DFT results

Ir$_3$In$_4$ (R-3m) was studied in hybrid DFT (HSE06), where its density of states within about 0.2 eV of the Fermi level equals 0.372 states/eV per atom.

Sr4Ni3As (Pmm2) (on the lattice of Sr4Ni3P) was studied in r2SCAN+rVV10, where its density of states within about 0.2 eV of the Fermi level equals 0.542 states/eV per atom.

NpCr2Ge2 (I4/mmm) was studied in DFT (PBEsol), where its density of states within about 0.2 eV of the Fermi level equals 1.717 states/eV per atom, its spin polarisation near the Fermi level equals 77.65 % and its largest spin moment on one atom equals 3.422 μB.

Pb2GeSi (R3m) (on the lattice of Sn2GeSi) was studied in DFT (PBEsol), where its density of states within about 0.2 eV of the Fermi level equals 0.209 states/eV per atom.

Within DFT (r2SCAN), Pb$_4$SiC$_3$ (P-6m2) is found to have a density of states within about 0.2 eV of the Fermi level of 0.414 states/eV per atom.

Within AM05, Rh$_3$ReAs$_4$ (Pm) is found to have a density of states within about 0.2 eV of the Fermi level of 0.547 states/eV per atom.

LaCoAs$_2$ (P4/nmm) was studied in DFT (PBEsol), where its density of states within about 0.2 eV of the Fermi level equals 0.585 states/eV per atom, its spin polarisation near the Fermi level equals 26.71 % and its largest spin moment on one atom equals 0.332 μB.

Mg6MnAs2 (P-62m) (+0.75% uniaxial strain along [0001]) was studied in TM, where its density of states within about 0.2 eV of the Fermi level equals 0.526 states/eV per atom, its spin polarisation near the Fermi level equals -56.12 %, its largest spin moment on one atom equals 3.614 μB, its energy relative to the unstrained cell equals 0.244 meV/atom and its uniaxial stress, positive in tension equals 0.405 GPa.